Simulation summary

tetragonal ordered Ga$_{0.5}$Al$_{0.5}$Sb in P$\bar{4}$m2, tetragonal, Ru$_{\mathrm{Al}}$, alloy with ordered site occupancies / DD-RSH-CAM / distance between Ru and its nearest neighbor Sb in the -2 charge state: 2.60 Å / Ru displacement from the ideal lattice site, charge state -2: 0.01 Å